Simulation summary

MgNaSb (P4/nmm) by r2SCAN+rVV10 → magnetic moment 0.00 μB per atom
Cu₅La₃ (R3̄m) by DFT (r2SCAN) (remark: the magnetic order is undecided) → magnetic moment 0.05 μB per atom
Ti₃ON₃ (Pm3̄m) by r2SCAN+rVV10 (remark: the magnetic order is undecided) → magnetic moment 0.00 μB per atom
Be₁₇Sc₂ (R3̄m) by DFT (r2SCAN) → magnetic moment 0.00 μB per atom
ordered BeSe₀.₃₇₅S₀.₆₂₅ (Cm) by hybrid DFT (HSE06) → magnetic moment 0.00 μB per atom
In₃ScLiCs (P4/nmm) by r2SCAN+rVV10 → magnetic moment 0.00 μB per atom
EuZn₇Ni₈C₃₂N₃₂ (C2) by DFT (r2SCAN) (remark: the magnetic order is undecided) → magnetic moment 0.09 μB per atom
Al₂ZnRh (P6₃mc) by DFT (r2SCAN) → magnetic moment 0.00 μB per atom
Hf₂Cu₃NaO₆ (C2/m) by optB86b-vdW → magnetic moment 0.00 μB per atom
KSn30TcSe32 (P1) by r2SCAN+rVV10 → magnetic moment 0.06 μB per atom
TaIr₃Y₄O₁₄ (R3̄m) by DFT (r2SCAN) → magnetic moment 0.00 μB per atom
TaTiC₂ (R3̄m) by DFT (r2SCAN) → magnetic moment 0.00 μB per atom